Calculated properties

We ran r²SCAN on HSE06 geometries on $\mathrm{Cl_{O}}$-$\mathrm{Ga_{Zr}}$ in baddeleyite (zirconium oxide) (charge +1, spin 1/2, on the O site with 3 Zr at a mean 2.09 Å, about C1 symmetry, nucleus: O with 1 Ga at 2.07 Å and 3 Zr at 2.26 to 2.30 Å, 2.63 Å from the atom with the most spin) (remark: this charge is never the stable one; in a test radical the isotropic part was over 25% off the all-electron value) and found that its isotropic ¹⁷O hyperfine constant A$_{iso}$ is -2.59 MHz and its anisotropic ¹⁷O hyperfine coupling constant b (A∥ = a + 2b) is -4.46 MHz.